Crystal  Symmetry  Case  Method  Lattice constant a [Å]  Lattice constant c [Å]  Density [g/cm³]  Mean distance to the nearest neighbour [Å]  Shortest distance from Sb to its first shell of neighbours [Å]  Longest distance from Sb to its first shell of neighbours [Å]
Ga3P2Sb  I-4m2  +1.6% biaxial strain in the (001) plane  r2SCAN  4.078  16.79  4.672  2.446  2.596  2.596